VSn₂SSe₅ (Cm, monoclinic), sheet, 1 monolayer
functional: PBE+D3(BJ)
remark: doubtful
work function: 5.68 eV

delta′-niobium(III) nitride, neutral V_{Nb}, 36-atom host supercell, N-rich regime
functional: DFT-PBEsol
defect formation enthalpy ΔH_f: -0.39 eV

Fe3NiB2 (Cmcm), Ag substituting for Ni, 1 in 4
functional: DFT-PBEsol
cell length a: 7.093 Å
lattice constant b: 7.186 Å
unit-cell parameter c: 4.199 Å
mean dopant-site bond length (CN = 15): 2.540 Å
change in average atomic volume: 3.396 %

SnCdSeTe (112̄0) (R3m, rhombohedral), t_film = 8.7 Å
functional: DFT-PBE
VBM depth below vacuum: 4.74 eV

Ga₄NAs₃ (Cm, monoclinic), Ge_{As} (site 2 of 3), 16.7% Ge doping
functional: rSCAN
average DOS within approximately ±0.4 eV of the Fermi level: 0.147 states/eV per atom

SrCaBr₄ (112̄0) (R3̄m, rhombohedral), t_film = 5.2 Å
functional: RPBE
remark: doubtful: it includes the strain energy of another functional's geometry
γ_surf: 0.04 J/m²

IrNi₇Ge₂Si₆ (Pm, monoclinic), neutral Siᵢ, 32 atoms/cell
functional: DFT-r2SCAN
average DOS within approximately ±0.4 eV of the Fermi level: 0.286 states/eV per atom

BeSnAs₂ (R3m, rhombohedral)
functional: DFT (LDA)
remark: without LO-TO splitting
highest phonon wavenumber at q = 0 (without LO–TO splitting): 485 1/cm